{"compound": "AlMe3 adsorbed on fluorinated α-Al2O3(0001), with 5.1 terminal F and 5.1 bridging F per nm²", "system": "coverage 0.73 per nm², reacted: split into AlC2H6 (on F) and CH3 (on Al), 1 Al-C bond opened", "method": "rev-vdW-DF2//r²SCAN+rVV10", "remark": "not checked against measurements; counts from the monomer, though the vapour can be largely dimers; other products may be lower", "E_ads for reactive adsorption from the gas phase (negative if exothermic) [eV]": -2.17}
{"compound": "amorphous InGaZnO4 of low density (5.24 g/cm³)", "system": "O atom (bonded to 1 In and 2 Zn; 3.75 Å from the defect) at an O vacancy (charge +2; the missing O was bonded to 1 In and 3 Zn; nearest metals In at 2.2 Å, Zn at 2.3 Å, Zn at 2.4 Å, Zn at 2.5 Å and Ga at 3.6 Å)", "method": "HSE06 on r²SCAN geometries", "remark": "such values missed their lab check; a learned potential made the glass; includes a lasting rearrangement of the glass; the sign means little, as η is near 1", "¹⁷O QCC (C_Q) [MHz]": 4.32}